Calculated properties

diamond cubic Si (Fd-3m), Pt on Si's site next to interstitial H, charge 0, spin 1/2, about Cs symmetry, nucleus: Si with 4 Si at 2.36 to 2.38 Å, 3.89 Å from the atom with the most spin, mean of 2 alike / DD-PBE0 on HSE06 geometries / spin density integrated over the atom's Voronoi cell: 0.020 electrons
4H-SiC (P6$_3$mc), vacant C site neighboring Ge substituting for Si, 4H polytype, charge +1, spin 1/2, on the hexagonal site of Si and the quasi-cubic site of C, about Cs symmetry, nucleus: C with 4 Si at 1.85 to 1.91 Å, 3.74 Å from the atom with the most spin, mean of 2 alike / r2SCAN on HSE06 geometries / spin density integrated over the atom's Voronoi cell: 0.026 electrons
β-Si$_3$N$_4$, Ta interstitial defect, charge +1, spin 1, about S6 symmetry, nucleus: Si with 4 N at 1.72 to 1.76 Å, 3.48 Å from the atom with the most spin, mean of 6 alike / DD-PBE0 on HSE06 geometries / spin density integrated over the atom's Voronoi cell: 0.005 electrons
α-quartz SiO2 (P3221), C on O's site next to Ge on Si's site, charge 0, spin 1, about C1 symmetry, nucleus: Si with 3 O at 1.60 to 1.62 Å and 1 C at 1.79 Å, 1.79 Å from the atom with the most spin / DD-PBE0 on HSE06 geometries / spin density integrated over the atom's Voronoi cell: 0.041 electrons
zinc-blende SiGe, Cu substituting for Si, an ordered alloy, charge -2, spin 1/2, about Cs symmetry, nucleus: Ge with 4 Si at 2.40 to 2.41 Å, 3.99 Å from the atom with the most spin, mean of 2 alike / PBEsol on HSE06 geometries / spin density integrated over the atom's Voronoi cell: 0.024 electrons
zinc-blende GaP (F$\bar{4}$3m), vacant Ga site, charge 0, spin 3/2, about Td symmetry, nucleus: Ga with 4 P at 2.36 to 2.38 Å, 2.36 Å from the atom with the most spin, mean of 12 alike / DD-PBE0 on HSE06 geometries / spin density integrated over the atom's Voronoi cell: 0.016 electrons
monoclinic HfO$_2$ (P2$_1$/c), Ti interstitial defect, charge -1, spin 1/2, about C1 symmetry, nucleus: Ti with 6 O at 2.05 to 2.64 Å and 3 Hf at 2.51 to 2.79 Å, part of the defect and with the most spin / r2SCAN on HSE06 geometries / spin density integrated over the atom's Voronoi cell: 0.478 electrons
m-ZrO$_2$, Si substituting for Zr, charge -1, spin 1/2, about C1 symmetry, nucleus: Si with 3 O at 1.66 to 1.69 Å, part of the defect and with the most spin / DD-PBE0 on HSE06 geometries / spin density integrated over the atom's Voronoi cell: 0.606 electrons